Computed values

HfOS (space group No. 198), ε_[001] = -1.5%, uniaxial by PET-OMat-S (machine-learned potential) → strain energy 1.601 meV per atom, tension-positive uniaxial stress -2.200 GPa